A selenium-on-zinc antisite defect in cadmium zinc selenide (Cd4ZnSe5) (R3m) was studied in r2SCAN+rVV10 with HSE06 band edges, where its emission width at 300 K (electron capture at charge +1) equals 0.40 eV.
Hydrogen in an interstitial position in cesium rubidium bromide (Cs2Rb3Br5) (C2/m) was studied in r2SCAN+rVV10 with HSE06 band edges, where its emission width at 300 K (hole capture at charge -1) equals 0.54 eV.
Within r2SCAN with HSE06 band edges, As on B's site in B2AsP (P-4m2) is found to have an emission width at 300 K (electron capture at charge +2) of 0.26 eV.
Within r2SCAN with HSE06 band edges, a silicon-on-nitrogen antisite defect in Ca4SiN4 (P2_1/c) (Wyckoff position 4e at (0.4, 0.53, 0.6)) (remark: further charges may be stable) is found to have an emission width at 300 K (hole capture at charge -1) of 0.46 eV.
Within r2SCAN with HSE06 band edges, a carbon vacancy defect in o-MgB12C2 (remark: further charges may be stable) is found to have an emission width at 300 K (hole capture at charge -1) of 0.38 eV.
Within r2SCAN+rVV10 with HSE06 band edges, nitrogen at the selenium position in barium selenide (BaSe3) (P-42_1m) (crystallographic site 2c, frac. coords. [0, 0.5, 0.17]) is found to have an emission width at 300 K (hole capture at charge -1) of 0.37 eV.
Vanadium at the magnesium position in MgGa2SiN4 (I-42m) was studied in r2SCAN with HSE06 band edges, where its emission width at 300 K (electron capture at charge +2) equals 0.55 eV.
An oxygen vacancy defect in strontium lanthanum gallium oxide (SrLaGa3O7) (Cmm2) (4d position, fractional coordinates 0.15, 0, 0.81) was studied in r2SCAN with HSE06 band edges (remark: further charges may be stable), where its emission width at 300 K (hole capture at charge 0) equals 0.64 eV.
A nitrogen vacancy defect in gallium aluminum nitride (Ga2AlN3) (Imm2) (4d position, fractional coordinates 0, 0.16, 0.76) was studied in r2SCAN with HSE06 band edges, where its emission width at 300 K (hole capture at charge 0) equals 0.51 eV.
Within r2SCAN+rVV10 with HSE06 band edges, Se on Cd's site in Cd4BeSe5 (I-4) (remark: further charges may be stable) is found to have an emission width at 300 K (electron capture at charge +1) of 0.40 eV.
Interstitial oxygen in molybdenum oxide (MoO3) (Pna2_1) was studied in r2SCAN with HSE06 band edges, where its emission width at 300 K (hole capture at charge 0) equals 0.68 eV.
Within r2SCAN+rVV10 with HSE06 band edges, iron at the gallium position in gallium aluminum telluride (GaAlTe3) (Cc) is found to have an emission width at 300 K (electron capture at charge 0) of 0.21 eV.
Within r2SCAN with HSE06 band edges, calcium at the potassium position in alpha-KHF2 (remark: further charges may be stable) is found to have an emission width at 300 K (hole capture at charge 0) of 1.04 eV.
Within r2SCAN with HSE06 band edges, nitrogen at the oxygen position in ε-Bi2O3 (Wyckoff position 8e at (0.13, 0.06, 0.83)) is found to have an emission width at 300 K (electron capture at charge 0) of 0.53 eV.
Within r2SCAN with HSE06 band edges, O vacancy in Ba2ZnO3 (C2/c) (site 4e at 0 0.0 0.25) (remark: further charges may be stable) is found to have an emission width at 300 K (electron capture at charge +2) of 0.59 eV.
Within r2SCAN with HSE06 band edges, interstitial magnesium in magnesium sulfide (MgS) (R3m) (remark: further charges may be stable) is found to have an emission width at 300 K (hole capture at charge +1) of 0.57 eV.